Computed values

We ran SOGGA on a neutral Ag vacancy (site 6 of 7) in Ag14GaSn in Amm2 (32-atom cell) and found that its density of states within about 0.4 eV of the Fermi level is 0.292 states/eV per atom.
When Ga at the In position (GaIn) in CuInSn in F-43m (x_Ga = 12.5%) is calculated with DFT-HSE06 (remark: doubtful), the density of states within about 0.4 eV of the Fermi level is 0.263 states/eV per atom.
We ran DFT-HSE06 on Nb<sub>2</sub>MoN<sub>3</sub> in P-6m2 and found that its density of states within about 0.4 eV of the Fermi level is 0.323 states/eV per atom.
We ran GFN1-xTB (tight binding) on Br at the Se position (BrSe) in 2H-NbSe<sub>2</sub> in P6<sub>3</sub>/mmc (substituted fraction x = 1/16) and found that its density of states within about 0.4 eV of the Fermi level is 1.002 states/eV per atom.
When Ca at the Au position (CaAu) in A15 Nb<sub>3</sub>Au (substituted fraction x = 1/8) is calculated with DFT-PBEsol, the density of states within about 0.4 eV of the Fermi level is 1.143 states/eV per atom.
We ran DFT-HSE06 on CaY<sub>3</sub> in P6<sub>3</sub>/mmc and found that its density of states within about 0.4 eV of the Fermi level is 1.591 states/eV per atom.
We ran DFT-PBEsol on Y<sub>2</sub>NiZn in Fm-3m and found that its density of states within about 0.4 eV of the Fermi level is 0.708 states/eV per atom.
When a neutral S vacancy (VS) in Ba<sub>2</sub>Fe<sub>2</sub>OS<sub>2</sub>F<sub>2</sub> in I4/mmm (36-atom supercell) is calculated with DFT-r2SCAN, the density of states within about 0.4 eV of the Fermi level is 0.098 states/eV per atom, the spin polarisation near the Fermi level is -98.36 %, the net spin moment of the cell is 30 μB and the largest spin moment on one atom is 3.351 μB.
When Mn at the Au position (MnAu) in Ca<sub>2</sub>AuCuP<sub>2</sub> in P-6m2 (substituted fraction x = 1/4) is calculated with DFT-HSE06, the density of states within about 0.4 eV of the Fermi level is 0.226 states/eV per atom, the spin polarisation near the Fermi level is -16.68 %, the net spin moment of the cell is 4.159 μB and the largest spin moment on one atom is 3.561 μB.
When Nb2SnC in Cmcm is calculated with DFT-r2SCAN, the density of states within about 0.4 eV of the Fermi level is 0.460 states/eV per atom.
When a neutral S vacancy (site 6 of 7) in ZrMo3S7Te in P3m1 (36-atom cell) is calculated with r²SCAN+D3(BJ), the density of states within about 0.4 eV of the Fermi level is 0.259 states/eV per atom.
We ran r²SCAN+SOC on a neutral Si vacancy (VSi) in BaCuSi in P4/nmm (24-atom supercell) and found that its density of states within about 0.4 eV of the Fermi level is 0.523 states/eV per atom.
We ran DFT-PBEsol on S at the Te position (STe) (site 1 of 3) in Pt<sub>3</sub>PdTe<sub>8</sub> in C2/m (substituted fraction x = 1/24) and found that its density of states within about 0.4 eV of the Fermi level is 0.404 states/eV per atom.
We ran HSE12s on a neutral N vacancy (VN) (site 2 of 4) in ordered In<sub>0.5</sub>Ga<sub>2.5</sub>N<sub>2</sub>As in Cm (36-atom supercell) and found that its density of states within about 0.4 eV of the Fermi level is 0.090 states/eV per atom.
We ran DFT-HSE06 on Pt<sub>4</sub>NiCuAl<sub>9</sub> in Cm and found that its density of states within about 0.4 eV of the Fermi level is 0.373 states/eV per atom.
When In at the Ru position (InRu) in orthorhombic RuB<sub>2</sub> (substituted fraction x = 1/8) is calculated with AM05, the density of states within about 0.4 eV of the Fermi level is 0.303 states/eV per atom.
We ran DFT-r2SCAN on Pb at the Sn position (PbSn) in ZnSnBi<sub>2</sub> in I-42d (substituted fraction x = 1/8) and found that its density of states within about 0.4 eV of the Fermi level is 0.125 states/eV per atom.
When a neutral Sn-on-Zr antisite in Zr6AuSn in Pm-3 (32-atom cell) is calculated with DFT-r2SCAN, the density of states within about 0.4 eV of the Fermi level is 0.867 states/eV per atom.
We ran DFT-r2SCAN on a neutral Ag-on-Sc antisite (AgSc) in Sc<sub>2</sub>AgGa in P4/mmm (32-atom supercell) and found that its density of states within about 0.4 eV of the Fermi level is 0.657 states/eV per atom.
We ran DFT-PBEsol on Ir<sub>16</sub>NiPt in C2/m and found that its density of states within about 0.4 eV of the Fermi level is 1.028 states/eV per atom, its shear modulus (Hill average) is 214.9 GPa, its Young's modulus (Hill average) is 540.4 GPa, its highest zone-centre vibration of the computed cell is 207.4 cm⁻¹, its energy of mixing from Ir8Pt and Ir8Ni in the I4/mmm structure is 0.474 meV/atom and its Poisson's ratio (Hill average) is 0.257.
When Sc<sub>2</sub>GeTe in R-3m is calculated with r²SCAN-L, the density of states within about 0.4 eV of the Fermi level is 0.184 states/eV per atom.
When a neutral Ag vacancy (VAg) in Ti<sub>2</sub>AgAl<sub>3</sub> in R-3m (24-atom supercell) is calculated with DFT-HSE06, the density of states within about 0.4 eV of the Fermi level is 0.340 states/eV per atom and the spin polarisation near the Fermi level is -32.61 %.
When Pd at the Pt position (PdPt) (site 2 of 3) in La<sub>3</sub>Pt<sub>4</sub> in R-3 (substituted fraction x = 1/16) is calculated with DFT-HSE06, the density of states within about 0.4 eV of the Fermi level is 0.427 states/eV per atom.
We ran vdW-DF-cx on As at the P position (AsP) in LaIrCoP<sub>2</sub> in I-4m2 (x_As = 25%) and found that its density of states within about 0.4 eV of the Fermi level is 0.703 states/eV per atom.